Simulation summary

Task: estimate the ωB97X-D3(BJ) result for gaseous HfCp(OH)3⁺ (doublet, cation of: (cyclopentadienyl)trihydroxohafnium).
Answer: smallest O-Hf-O angle 109 degrees and largest O-Hf-O angle 114 degrees